First-principles data

Formula, Symmetry, Theory, Remark, Density of states within about 0.2 eV of the Fermi energy [states/eV per atom]
Zn₂PF, P6̄m2, r2SCAN+D3(BJ), doubtful, 0.044